First-principles data

- HgCd2S3 in Imm2, #44, (001) in-plane biaxial strain of -1.5%: HSE06@PBE calculated smallest direct gap 1.433 eV
- AlGaInSb3 in P3m1, #156: PET-MAD-S 1.6 (machine-learned potential) lowest optical phonon at the zone centre (negative if imaginary) 36.12 cm⁻¹
- AlGa3O6 in R-3, #148: GFN1-xTB (tight binding) volume 10 Å³ per atom
- arsenous iodide (AsI3), sheet: WC ionization potential 6.1 eV